Simulation summary

Formula & Symmetry & Case & Theory & Remark & Result \\
\hline
TiWCr₂N₂ (titanium tungsten chromium nitride) & P4mm, No. 99 & (110) surface plane, 6.2-Å-thick slab & r²SCAN & - & surface energy σ 2.25 J/m² \\
La5As4S & I4/mmm & (110) surface, 12.1 Å film & vdW-DF-cx & - & DOS near E_F (about ±0.2 eV) 0.242 states/eV per atom \\
MgNi₃ intermetallic & P6₃/mmc, No. 194 & - & HSE & - & net magnetic moment μ 0.41 μB/atom \\
HfPtAl intermetallic & P6̄2c, No. 190 & - & r²SCAN & - & DOS near E_F (about ±0.4 eV) 0.363 states/eV per atom \\
Pd4AuIn3 & P4/mmm & - & r²SCAN & - & cell volume per atom 17.2 Å³/atom \\
Nb₂Sn₃S₁₀ (niobium tin sulfide) & C2/m, No. 12 & - & rev-vdW-DF2 & - & hole effective mass (harmonic mean over directions) 0.742 mₑ \\
Fe₃Ge (iron germanide) & Pm3̄n, No. 223 & Fe_Ge⁰ defect, Ge-rich environment, 32 atoms per supercell & GGA-PBEsol & - & formation energy 1.09 eV \\
AlBiS₂ (aluminum bismuth sulfide) & R3̄m, No. 166 & (112̄0) surface plane, 10.5-Å-thick slab & GGA-PBEsol & - & valence band maximum below the vacuum level 4.90 eV \\
La₄RuIr intermetallic & Cmmm, No. 65 & - & HISS+SOC & - & calculated VBM–CBM gap 0.00 eV \\
Sr₂La₄Sn₃O₂ (strontium lanthanum tin oxide) & I4/mmm, No. 139 & (101) surface plane, 14.5-Å-thick slab & r2SCAN-L & - & electron work function 2.51 eV \\
BaScCuTe₃ (barium scandium copper telluride) & P2₁/m, No. 11 & (001) surface plane, 9.2-Å-thick slab & HSE & - & average nearest-neighbour interatomic distance 2.863 Å; height difference between the highest and lowest nuclei in the film 6.988 Å; shortest interatomic distance 2.658 Å \\
CsNaCdO2 & C2/c & - & SCAN+rVV10 & - & cell volume per atom 18.7 Å³/atom \\
C15 EuPt₂ & - & Fe_Pt defect, 1/16 substitution & GGA-PBEsol & - & degree of spin polarisation around E_F 77.23 %; net spin magnetic moment per cell 57.34 Bohr magnetons; highest spin magnetic moment among all atomic sites 6.766 Bohr magnetons \\
Ru₅Ni₃ intermetallic & P3m1, No. 156 & (112̄0) surface plane, 4.0-Å-thick slab & HSE & - & calculated VBM–CBM gap 0.00 eV \\
Ba₂LaTi₂O₇ (barium lanthanum titanium oxide) & I4/mmm, No. 139 & V_O⁰ defect (site 3 of 3), 24-atom supercell, referenced to the pure elements & DFT-LDA & doubtful: it includes the strain energy of another functional's geometry & formation energy 6.44 eV \\
Cd₆HgS₃Te₄ & R3m, No. 160 & - & GGA-PBEsol & - & a 4.387 Å; c-axis lattice parameter 75.43 Å \\
Pt₂Al₃ intermetallic & P3̄m1, No. 164 & - & vdW-DF3-opt1 & - & DOS near E_F (about ±0.4 eV) 0.191 states/eV per atom \\
W2RhCo & I4/mmm & Al substituting for Co, 1 in 8 & optB86b-vdW & - & DOS near E_F (about ±0.4 eV) 0.668 states/eV per atom \\
Ru₃FeGa₂ intermetallic & P4/mmm, No. 123 & - & r2SCAN+rVV10 & - & DOS near E_F (about ±0.4 eV) 0.767 states/eV per atom; highest spin magnetic moment among all atomic sites 3.014 Bohr magnetons \\
ordered Zr₀.₆Ti₀.₄O & C2/m, No. 12 & - & vdW-DF & doubtful: it includes the strain energy of another functional's geometry & energy relative to the composition-weighted average of TiO and ZrO in their C2/m forms 14.23 meV/atom \\
Sr₂AgZn₄Ga₃ intermetallic & P4̄m2, No. 115 & Ag_Zn⁰ defect (site 3 of 3), 30-atom supercell & optB88-vdW & - & DOS near E_F (about ±0.4 eV) 0.418 states/eV per atom \\
NiO₂ (nickel oxide) & - & Cl_O defect in a sheet, 1/24 substitution & AM05 & doubtful & electron work function 6.58 eV \\
Cs2LiMnO4 & Cmc21 & - & r²SCAN & - & highest spin magnetic moment among all atomic sites 1.548 Bohr magnetons \\
ZrTe₅ (zirconium telluride) & Cmcm, No. 63 & - & DFT-LDA & doubtful: it includes the strain energy of another functional's geometry & heat of formation -0.47 eV/atom \\